When S substituting for P in InGa3PAs3 in P3m1 (1 out of 4) is calculated with DFT (r2SCAN), the cell length a is 4.059 angstrom, the c is 13.30 angstrom, the mean dopant–neighbour distance over the 4 closest atoms is 2.571 angstrom and the volumetric strain based on volume per atom is 1.006 %.